Q: What does rev-vdW-DF2 give for Se substituting for Te in CdHgTe2 in P-4m2 (1 in 16)?
A: The substitution energy is -0.20 eV.